First-principles data

BaMg2In4Al (R-3m) by r²SCAN => barium electric field gradient (V$_{zz}$) -2.15 ×10²¹ V/m², η$_Q$(Ba) 0.00, magnitude of the Ba quadrupole coupling constant 12.3 MHz, frequency of the uppermost Ba NQR line 6.13 MHz, magnesium electric field gradient (V$_{zz}$) 0.31 ×10²¹ V/m², η$_Q$(Mg) 0.00
YPd$_2$Ag (P4/mmm) by r²SCAN => yttrium electric field gradient (V$_{zz}$) -0.07 ×10²¹ V/m², η$_Q$(Y) 0.00, palladium electric field gradient (V$_{zz}$) -9.87 ×10²¹ V/m², η$_Q$(Pd) 0.00, magnitude of the Pd quadrupole coupling constant 158 MHz, frequency of the uppermost Pd NQR line 47.3 MHz
Sc$_5$InSi$_2$ (I4/mcm) by r²SCAN => indium electric field gradient (V$_{zz}$) 0.30 ×10²¹ V/m², η$_Q$(In) 0.00, magnitude of the In quadrupole coupling constant 5.51 MHz, frequency of the uppermost In NQR line 0.918 MHz, silicon electric field gradient (V$_{zz}$) 2.69 ×10²¹ V/m², η$_Q$(Si) 0.14
TiCrSi (P-62m) by r²SCAN => titanium electric field gradient (V$_{zz}$) 1.39 ×10²¹ V/m², η$_Q$(Ti) 0.11, magnitude of the Ti quadrupole coupling constant 8.30 MHz, frequency of the uppermost Ti NQR line 1.78 MHz, chromium electric field gradient (V$_{zz}$) 3.70 ×10²¹ V/m², η$_Q$(Cr) 0.03
Hf3Co8Ga (R3m) by r²SCAN => gallium electric field gradient (V$_{zz}$) -0.47 ×10²¹ V/m², η$_Q$(Ga) 0.00, magnitude of the Ga quadrupole coupling constant 1.94 MHz, frequency of the uppermost Ga NQR line 0.969 MHz
Mn$_3$Zn$_2$N (P4$_1$32) by r²SCAN => manganese electric field gradient (V$_{zz}$) 3.87 ×10²¹ V/m², η$_Q$(Mn) 0.28, magnitude of the Mn quadrupole coupling constant 30.8 MHz, frequency of the uppermost Mn NQR line 9.11 MHz, zinc electric field gradient (V$_{zz}$) 0.78 ×10²¹ V/m², η$_Q$(Zn) 0.21
perovskite KUO$_3$ by r2SCAN+U => potassium electric field gradient (V$_{zz}$) 0.00 ×10²¹ V/m², uranium electric field gradient (V$_{zz}$) 0.00 ×10²¹ V/m², oxygen electric field gradient (V$_{zz}$) 1.38 ×10²¹ V/m², η$_Q$(O) 0.00, magnitude of the O quadrupole coupling constant 0.855 MHz, frequency of the uppermost O NQR line 0.257 MHz
Ti4AlN2 (Cmcm) by r²SCAN => aluminum electric field gradient (V$_{zz}$) 1.48 ×10²¹ V/m², η$_Q$(Al) 0.00, magnitude of the Al quadrupole coupling constant 5.25 MHz, frequency of the uppermost Al NQR line 1.58 MHz, nitrogen electric field gradient (V$_{zz}$) -0.77 ×10²¹ V/m², η$_Q$(N) 0.41